First-principles data

- m-zirconium(IV) oxide, missing O atom next to La substituting for Zr (v_{O}–La_{Zr}), charge -2, spin 1/2, on the O site with 3 Zr at a mean 2.09 Å, about C1 symmetry, nucleus: Zr with 7 O at 2.11 to 2.26 Å, 3.27 Å from the atom with the most spin: DD-PBE0 on HSE06 geometries (remark: hardly checked against measurements for such a metal; the orbital term is left out, and may be large; the isotropic part lacks core polarization) ⁹¹Zr anisotropic hyperfine coupling constant b (A∥ = a + 2b) -6.11 MHz